| crystal | space group | method | B [GPa] |
|---|---|---|---|
| SrNi₆As₂ | P4/mmm, #123 | r²SCAN | 89.9 |
| LaTi₄Se₈ | R3̄m, #166 | r²SCAN | 46.6 |
| BaV₂TeO₈ | P2₁/c, #14 | r²SCAN | 38.1 |
| AgGe₂BO₆ | C2/c, #15 | r²SCAN | 66.8 |
| Tm4Os7Ge6 | Im-3m | r²SCAN | 187 |
| Pr₃Ni | Pnma, #62 | r²SCAN | 36.2 |
| VCoCuAl | F4̄3m, #216 | r²SCAN | 166 |
| Sr₈AsN₄ | C2/m, #12 | r2SCAN+rVV10 | 34.1 |